First-principles data

KLiTa2W16Se6S30 (space group P-3m1, #164) / r2SCAN+rVV10 / formation energy -0.94 eV per atom
Li2CrO4 (space group R-3, #148) / DFT-r2SCAN / formation energy -2.14 eV per atom; vs lab value: formation enthalpy -331.9 kcal/mol (298 K)
KIn3CrMo11S12 (space group P1, #1) / r2SCAN+rVV10 / formation energy -0.67 eV per atom
SiTe2 (space group I-43m, #217) / DFT-r2SCAN / formation energy -0.06 eV per atom
CaMgInSiSb (space group P3m1, #156) / r2SCANh / formation energy -0.55 eV per atom
NaMg2Ta3Re2 (space group P4/mmm) / DFT-r2SCAN / formation energy -0.04 eV per atom
Sr2Pa2O7 (space group Fd-3m, #227) / SCAN / formation energy -3.62 eV per atom
SrRuO3 (space group Cmcm, #63) / DFT-r2SCAN / formation energy -2.02 eV per atom
CsKSe2 (space group Pmc21) / r2SCAN+rVV10 / formation energy -1.13 eV per atom
ZrTa2C3 (space group C2/m, #12) / DFT-PBEsol / formation energy -0.79 eV per atom
NaSiSe2 (space group P-1, #2) / r2SCAN+rVV10 / formation energy -0.86 eV per atom
Tm3Rh4Ge13 (space group Pm-3n) / DFT-r2SCAN / formation energy -0.51 eV per atom
CaLaInSnO6 (space group Pc) / DFT-r2SCAN / formation energy -2.65 eV per atom
Ac2C2N (space group I41/amd, #141) / r2SCAN+rVV10 / formation energy -0.64 eV per atom
Sn2Nb2O7 (space group C2/m, #12) / DFT-r2SCAN / formation energy -2.27 eV per atom
Bi2CuO4 (space group P-1, #2) / r2SCAN+U+rVV10 / formation energy -1.18 eV per atom
La2Gd4O9 (space group C2/m) / DFT-r2SCAN / formation energy -3.69 eV per atom
Rb15In7Ir8O30 (space group C2/m, #12) / DFT-r2SCAN / formation energy -1.36 eV per atom
Ba2Nb2O7 (space group Imma, #74) / r2SCAN+rVV10 / formation energy -3.18 eV per atom
BaMgO2 (space group R-3m, #166) / DFT-r2SCAN / formation energy -2.50 eV per atom
Cd2In2Se5 (space group R3m, #160) / r2SCAN+rVV10 / formation energy -0.68 eV per atom
GaAlP2 (space group R3m, #160) / DFT-r2SCAN / formation energy -0.63 eV per atom
NaAlO2 (space group Pna21) / DFT-HSE06 / formation energy -2.67 eV per atom; vs lab value: formation enthalpy -1136 kJ/mol (298 K)
BaCuSi (space group Immm) / DFT-r2SCAN / formation energy -0.31 eV per atom